Simulation summary

Formula & Symmetry & System & Method & Remark & Principal ¹³C hyperfine coupling constant of smallest magnitude [MHz] & A(¹³C) principal value (second largest in magnitude) [MHz] & Largest-magnitude principal value of the ¹³C hyperfine tensor [MHz] & Core-polarization contribution to the ¹³C isotropic hyperfine coupling constant [MHz] \\
\hline
4H-SiC & P63mc & interstitial Si, 4H polytype, charge +3, spin 1/2, about C3v symmetry, nucleus: C with 4 Si at 1.81 to 1.90 Å, 3.64 Å from the atom with the most spin, mean of 3 alike & HSE & this charge is never the stable one & 3.50 & 3.66 & 4.90 & -0.25 \\
C & #227 & single vacancy next to substitutional As, charge 0, spin 1/2, about C2h symmetry, nucleus: C with 4 C at 1.53 to 1.55 Å, 2.44 Å from the atom with the most spin, mean of 4 alike & HSE & - & 3.69 & 3.79 & 10.1 & -2.10 \\